{"formula": "Pca2_1 HfO₂ (100) slab in vacuum (6 cation layers)", "case": "polar axis c, 1×2 cell, bare, doped with 1 Ta for Hf and 1 N for O per 51 Å² cell, dopants in the outermost cation layer", "xc": "LDA on r²SCAN+rVV10 geometries", "remark": "the same calculation in r2SCAN+rVV10 missed its lab check; the doped film is only metastable with the dopants in the middle", "segregation energy from the film center, negative if favorable [eV per Ta]": -0.761}